Q: What does TASK on r²SCAN+rVV10 geometries give for γ-InSe (R3m) with 3.12 % of the Se atoms substituted by As, i.e. 5.3×10²⁰ As per cm³ (bulk, neutral dopants in a periodic supercell, site with 3 In neighbors below the layer midplane (along z), pristine r2SCAN+rVV10 lattice constants, 3m site symmetry, SOC neglected) (remark: not checked against measurements; another form is close in energy, and other methods may prefer it)?
A: The Fermi level below the valence band edge (undoped host with as many holes in jellium) is 0.324 eV.